- BeHgS₂(100) (Pna2₁), film thickness 16.0 Å: MACE-MPA-0 (machine-learned potential) surface energy 0.3 J/m²
- ordered Hg₀.₅Zn₀.₅S₀.₇₅Se₀.₂₅(010) (Cm), film thickness 6.0 Å: r2SCAN+SOC (remark: doubtful: it includes the strain energy of another functional's geometry) surface energy 0.3 J/m²